DFT results

When ordered CdSiAs0.5P1.5(30-1) surface (C2) is calculated with DFT (r2SCAN), the surface energy per unit area is 0.8 J/m². We ran DFT (r2SCAN) on Ni7Fe5(312) surface (C2/m) and found that its surface energy per unit area is 2.2 J/m². When Al3NiY10(30-31) surface (P6_3/mmc) is calculated with DFT (r2SCAN), the surface energy per unit area is 1.1 J/m². When CrAg6F12(10-11) surface (R-3) is calculated with DFT (r2SCAN), the surface energy per unit area is 0.4 J/m². When ordered Hf1.5Zr0.5C(01-12) surface (R-3m) is calculated with DFT (r2SCAN), the surface energy per unit area is 2.0 J/m². When ZnBa2Se3(102) surface (Pnma) is calculated with r2SCAN+rVV10, the surface energy per unit area is 0.7 J/m². When CrSc3Mg2S8(02-21) surface (R-3m) is calculated with DFT (r2SCAN), the surface energy per unit area is 0.8 J/m². When CoTaB2(410) surface (Pnma) (nonmagnetic calculation) is calculated with DFT (r2SCAN), the surface energy per unit area is 3.3 J/m². When Mg2O5S(201) surface (C2/m) is calculated with DFT (r2SCAN), the surface energy per unit area is 0.6 J/m². When the (20-1) surface of Ca5Ni3 (C2/m) (no spin) is calculated with DFT (r2SCAN), the surface energy per unit area is 0.5 J/m². We ran r2SCAN+U on NbFeBa4O8(102) surface (P2_1/c) (remark: perhaps lowered by a distortion) and found that its surface energy per unit area is 0.6 J/m². When Al5Ni3Hf2(131) surface (Cmc2_1) (nonmagnetic calculation) is calculated with DFT (r2SCAN), the surface energy per unit area is 2.1 J/m². When In3Au3Nd(120) surface (Pmmn) is calculated with DFT (r2SCAN), the surface energy per unit area is 0.8 J/m². We ran r2SCAN+rVV10 on CdKGeAs2(010) surface (P-1) and found that its surface energy per unit area is 0.4 J/m². We ran DFT (r2SCAN) on the (10-12) surface of BaAl(BO3)F2 (P-62c) and found that its surface energy per unit area is 0.7 J/m². We ran DFT (r2SCAN) on β-Ca2SiO4(010) surface and found that its surface energy per unit area is 1.0 J/m². When TlMg3Y4(01-18) surface (R-3m) is calculated with DFT (r2SCAN), the surface energy per unit area is 1.0 J/m². We ran DFT (r2SCAN) on ordered Hg0.4Cd0.6Se0.2S0.8(100) surface (Imm2) and found that its surface energy per unit area is 0.3 J/m². When Cr3TlS5(40-3) surface (C2/m) is calculated with DFT (r2SCAN) (remark: may be polar), the surface energy per unit area is 0.6 J/m². When Mg2BaO3(010) surface (Immm) is calculated with DFT (r2SCAN), the surface energy per unit area is 1.0 J/m². We ran DFT (r2SCAN) on AlCdSbTe(0001) surface (R3m) and found that its surface energy per unit area is 0.2 J/m². When Al11O15N(10-1) surface (Cm) is calculated with r2SCAN+rVV10 (remark: may be polar), the surface energy per unit area is 2.1 J/m². When Pb2PtNa(130) surface (Cmcm) is calculated with DFT (r2SCAN), the surface energy per unit area is 0.5 J/m². We ran DFT (r2SCAN) on orthorhombic perovskite GaGdO3(001) surface and found that its surface energy per unit area is 1.5 J/m².